Simulation summary

With DFT (r2SCAN), we obtain for Li on Al's site next to interstitial H in wurtzite AlN (P63mc) (charge -1, atom: Li with 1 H at 1.76 Å, 4 N at 1.92 to 2.36 Å and 3 Al at 2.56 to 2.57 Å, part of the defect) a Bader charge of Li (ground state) of 0.81 e.

Calculations on an O monovacancy near the interface of Al2O3-capped, As-terminated In0.5Ga0.5As(001) (1.8 Å into the amorphous Al2O3 from interface 1, the upper As-terminated (001) face of In0.5Ga0.5As against Al2O3, total charge 0, reaction: the O vacancy + H2 → 2 H on its cations) with HSE06 + transition-state theory with a kT/h prefactor (remark: one path at one site in one model; an end point may not be fully relaxed; not checked against measurements) yield a log10 of the zero-point-corrected reverse rate per second (at 125 °C) of -8.9 and a log10 of the zero-point-corrected reverse rate per second (at 400 °C) of 0.2.

Calculations on one Ir adatom at the A step of Ni(111), the step with a square microfacet with transition-state theory on r2SCAN+rVV10 with RPBE's prefactor (remark: this method missed its lab check on barriers) yield a rate per path of descending the step by a hop (25 °C) of 0.0021 s⁻¹, a rate per path of descending the step by a hop (100 °C) of 2.1 s⁻¹, a rate per path of descending the step by a hop (250 °C) of 5500 s⁻¹ and a rate per path of descending the step by a hop (400 °C) of 430000 s⁻¹.

With DFT (r2SCAN), we obtain for solute Y atoms in divanadium nitride (V2N) (P-31m) (Δμ_i ≤ 0 and vacancy E_f ≥ 0 as the only bounds on the rich limits, no limits from other compounds) (remark: this method missed its lab check) an equilibrium activation energy of diffusion by V vacancies, from its most stable site (V-rich) of 4.84 eV and an equilibrium activation energy of diffusion by V vacancies, from its most stable site (N-rich) of 3.19 eV.

Calculations on interstitial H near the interface of amorphous HfO2 on amorphous Al2O3 (1.1 Å into the amorphous Al2O3 from interface 1, bonded to 1 O at charge +1, bonded to 1 Al + 1 Hf at charge -1) with hybrid DFT (HSE06) (remark: one site in one model; its depth differs with its charge; this method missed its lab check; includes rebonding) yield a mass-weighted displacement ΔQ between the charge states (+1/-1) of 8.3 amu^½ Å.

Calculations on substitutional W on Ru sites at the RuAl(110)/TiN(111) interface (Ti-terminated TiN) (solute on an Ru site 3.3 Å from the interface, one per 1.64 nm², 13:21 cell match, 11.3° rotation, TiN strain 1.7% and -1.2%) with DFT (r2SCAN) (remark: not checked against measurements; an idealized interface, with no sites tried inside the TiN) yield a segregation energy from a substitutional site in bulk RuAl (negative if bound) of 0.08 eV.

Calculations on a Ga atom (bonded to 4 O; 3.57 Å from the defect) at an O vacancy holding one H (charge +1; as H on metal; the missing O was bonded to 2 Ga and 1 Zn; nearest metals Ga at 1.7 Å, Zn at 1.8 Å, Ga at 3.0 Å, Zn at 3.3 Å and Ga at 3.5 Å) in amorphous GaZnO_x (Ga/Zn = 2/1) with DFT (r2SCAN) (remark: such values missed their lab check; a learned potential made the glass) yield a quadrupole coupling C_Q of ⁷¹Ga of -6.8 MHz and a field-gradient asymmetry η of 0.69.

With RPBE, we obtain for B diffusion along the coincidence interface of Rh(111) with N-terminated wurtzite AlN(000-1) (lattices matched 4:3 by surface cells, in-plane rotation 30°, AlN lattice strained to fit by -0.1% and -0.1%) (remark: the same calculation in r2SCAN missed its lab check; an idealized interface) an energy of the substitutional B above the most stable state of B there of 0.30 eV and an energy of the interstitial B above the most stable state of B there of 0.00 eV.

With PBEsol on rescaled r2SCAN geometries, we obtain for an unsupported (111) film with a thickness of 1.77 nm, made of cobalt monosilicide (CoSi) (P2_13) (28 atomic layers thick, inequivalent surfaces, Co termination on top, cleaved 0.71 Å above the next Si plane, current in the [10-1] direction at 300 K) (remark: not checked against measurements; functionals differ widely on its moments) a ballistic conductance per width (Fermi level shifted by -0.2 eV) of 4.61 G₀/nm, a ballistic conductance per width (Fermi level shifted by -0.1 eV) of 3.66 G₀/nm, a ballistic conductance per width (Fermi level shifted by +0.1 eV) of 3.04 G₀/nm and a ballistic conductance per width (Fermi level shifted by +0.2 eV) of 3.32 G₀/nm.

Calculations on the F_O-C_O complex in α-quartz silicon(IV) oxide (spin-polarized, total moment 0 μB at charge state +1 and 1 μB at charge state 0) with hybrid DFT (HSE06) (remark: such energies were too low in their lab check) yield a vertical emission energy if radiative (electron capture at charge +1) of 5.08 eV, a vertical photoionization energy (electron release from charge 0) of 7.42 eV, a vertical emission energy if radiative (hole capture at charge 0) of 0.40 eV and a vertical photoionization energy (hole release from charge +1) of 2.74 eV.

Calculations on HBr-induced splitting of AlCl2(H2O)-SbH2 (AlSb model cluster) at its Al–Sb bond under aqueous conditions (direct mechanism with no adduct intermediate, 3 additional explicit waters, preformed etchant complex at 1 mol/L) with r2SCAN-D4/SMD//B3LYP-D4 (remark: this method missed its lab check; the change with temperature is unreliable; the metal has fewer neighbors than in many solids, so may react far more easily than its film; the metal may hold too few waters; ωB97M-V's barriers on metals are below measured ones) yield a log10 of the Eyring rate per bond in s⁻¹ (80 °C, 1 mol/L of preassociated etchant) of 4.7.

Calculations on the V_Ga-Si_As complex in gallium monoarsenide (GaAs) (charge -1, spin 1/2, about Cs symmetry, nucleus: As with 4 Ga at 2.45 to 2.47 Å, 3.99 Å from the atom with the most spin, mean of 2 alike) with DD-PBE0 on HSE06 geometries (remark: this charge is never the stable one; the isotropic part lacks core polarization) yield an isotropic ⁷⁵As hyperfine coupling a of 34.9 MHz and an axial ⁷⁵As hyperfine coupling b (A∥ = a + 2b) of 16.5 MHz.

With RPBE on rescaled rev-vdW-DF2 geometries, we obtain for I_Si in TiSi(210) (Si/Ti-terminated, site depth 5.0 Å) (b shortest, a longest axis (b < c < a)) (remark: the same calculation in rev-vdW-DF2 missed its lab check on pure metals) a substitution energy (I taken from gaseous HI minus ½ H2, Si returned to solid Si) of 4.41 eV.

Calculations on a Ni_i center in corundum (aluminum(III) oxide) (spin-polarized, total moment 1 μB at charge state +1 and 0 μB at charge state 0) with hybrid DFT (HSE06) (remark: one vibration describes it poorly; such barriers missed their lab check, and real ones can be far lower) yield a classical capture barrier from the configuration-coordinate curves (electron capture at charge +1) of 0.01 eV, a Marcus capture barrier (electron capture at charge +1) of 0.01 eV and a Marcus capture barrier (hole capture at charge 0) of 1.87 eV.

With ωB97M-V/SMD//B3LYP-D4, we obtain for the hydrolysis of the Si–Br bond in Si(SiH3)3–Br (a cluster model of halogen-etched silicon) in aqueous solution (1 extra explicit H2O, pure water, associative mechanism) (remark: this method missed its lab check) a Gibbs energy of the reactant complex relative to the separated reactants (25 °C) of 21.7 kJ/mol, a Gibbs energy of the first transition state relative to the separated reactants (Si-O forms, 25 °C) of 23.1 kJ/mol, a Gibbs energy of the intermediate relative to the separated reactants (adduct, 25 °C) of 21.2 kJ/mol and a Gibbs energy of the product complex relative to the separated reactants (25 °C) of 28.6 kJ/mol.

With r2SCAN+rVV10, we obtain for a neutral C atom on Si's site in clean Si(001)-2×1, strained by +3.0% in its plane (2.51 nm² cell) (remark: a bare dimer is flat rather than buckled in some state; on this stretched face a flat dimer may be lower) a change in the cell's outward dipole (with C in the top atomic layer, from the slab with C in the ninth atomic layer) of 0.05 e Å, a change in the cell's outward dipole (with C in the second atomic layer, from the slab with C in the ninth atomic layer) of 0.02 e Å, a change in the cell's outward dipole (with C in the third atomic layer (between the dimer rows), from the slab with C in the ninth atomic layer) of 0.08 e Å, a change in the cell's outward dipole (with C in the third atomic layer (under a dimer row), from the slab with C in the ninth atomic layer) of 0.12 e Å, a change in the cell's outward dipole (with C in the fourth atomic layer (between the dimer rows), from the slab with C in the ninth atomic layer) of 0.04 e Å and a change in the cell's outward dipole (with C in the fourth atomic layer (under a dimer row), from the slab with C in the ninth atomic layer) of 0.08 e Å.

Calculations on the aqueous cleavage of the Ge-O bond of Ge(OH)F2-OSiH3 (a cluster model of SiGe's oxide) by HF2⁻ (3 further explicit waters, etchant at 1 mol/L, associative path) with r2SCAN-D4/SMD//B3LYP-D4 (remark: this method missed its lab check) yield a Gibbs energy of the product complex relative to the separated reactants (25 °C) of -64.0 kJ/mol.

With rev-vdW-DF2 on r2SCAN+rVV10 geometries, we obtain for the reaction W-O + H2 → W-H + H-O of one molecule with one W-O bond in WO3 glass (one bond chosen as representative, 2.02 Å long, coordination 5 O at the attacked W and 2 W at the leaving O, angle at that O 170°) (remark: not checked against measurements; a learned potential made the glass; its cells are open ones, with large voids; the search is unsure in glasses with a metal) an energy of the molecule beside the bond before it reacts (relative to the free gas and the empty glass) of -0.11 eV.

Calculations on Ir(CH2CHCH2)3* → Ir(CH2CHCH2)2(CH2CCH2)* + H* on Ir(111) already carrying 7.4 × 10¹⁴ O adatoms/cm² (slab cell with a surface area of 1.61 nm²) with optB88-vdW//rev-vdW-DF2 (remark: the same calculation in rev-vdW-DF2 missed its lab check on clean surfaces' barriers; the barrier may be far too high, as the path may not begin at the reactant's lowest pose; it binds differently on the clean surface) yield an energy of the transition state less that on the clean surface, both relative to the gas of 0.46 eV.

Calculations on a Zn atom (bonded to 4 O; to 5 O without the defect; 2.25 Å from the defect) at an O vacancy (charge +2; the missing O was bonded to 4 Zn; nearest metals Zn at 2.2 Å, Zn at 2.5 Å, Zn at 2.6 Å, Ga at 3.3 Å and Ga at 3.6 Å) in non-crystalline In–Ga–Zn oxide with [In]:[Ga]:[Zn] = 1:1:2 with LAK on r2SCAN geometries (remark: such values missed their lab check; a learned potential made the glass; the sign means little, as η is near 1) yield a quadrupole coupling C_Q of ⁶⁷Zn of 27.2 MHz.

Calculations on a Si vacancy near the interface of Si4O5N2 on Si(001) (3.4 Å into the Si from interface 1) with HISS (remark: one site in one model; shallow levels aren't counted; a nearby site is lower; a lower state of another sort isn't counted; a broken-symmetry spin state) yield a stable charge with the Fermi level at the VBM of Si of 1 e and a stable charge with the Fermi level at the CBM of Si of -1 e.

Calculations on germanium on the boron sublattice at the B-core 30° Shockley partial dislocation in boron monoarsenide (BAs) (F-43m) (Burgers vector 1/6⟨112⟩, line along ⟨110⟩, glide plane (111), core structure: glide set, with its core atoms paired along the line, one defect per 13.5 Å of line) with HSE06 on r2SCAN geometries (remark: the same calculation in r2SCAN missed its lab check in Si; includes the potential of a charged line, which depends on the cell) yield a binding energy to the dislocation (positive if they attract, Fermi level 0.12 eV above the valence band) of 1.01 eV and a binding energy to the dislocation (positive if they attract, Fermi level 1.16 eV above the valence band) of 1.01 eV.

With harmonic transition-state theory on RPBE//rev-vdW-DF2, we obtain for the loss of one N atom from adsorbed N2O to the Ru(0001) surface, leaving NO* and N*, at a C2H5 precoverage of 4.9 per nm² (slab cell with a surface area of 1.02 nm²) (remark: the layer has a lower arrangement that the search missed; the layer rearranges into a higher form than its reference, and a lower one may exist; the search may have missed a lower arrangement of the layer; the reactant is unbound in this method, so this means little) a log10 of the forward rate constant in s⁻¹ (200 °C) of 11.5, a log10 of the forward rate constant in s⁻¹ (300 °C) of 11.8 and a log10 of the forward rate constant in s⁻¹ (400 °C) of 11.9.

With r2SCAN with half a core hole, we obtain for an O atom (neighbours Ga at 1.82 Å (which has 5 O), Ga at 1.92 Å (5 O), Ga at 1.98 Å (5 O); 2.2 Å from the defect) at an O vacancy (charge 0; the missing O was bonded to 3 Ga; nearest metals Ga at 1.4 Å, Ga at 1.5 Å, Ga at 2.8 Å, Ga at 3.2 Å and Ga at 3.3 Å) in Ga2O3 in the amorphous phase (smeared by 1 eV, energy axis anchored to the peak position measured for ZnO) (remark: such values missed their lab check; a learned potential made the glass) an onset of the O K-edge absorption (where the cross-section reaches 0.25 Mb) of 533.13 eV, a centroid of the O K-edge absorption (over 528 to 548 eV) of 539.42 eV, a peak energy of the O K-edge absorption (1st of 3 peaks) of 535.7 eV, a peak energy of the O K-edge absorption (2nd of 3 peaks) of 538.5 eV and a peak energy of the O K-edge absorption (3rd of 3 peaks) of 540.8 eV.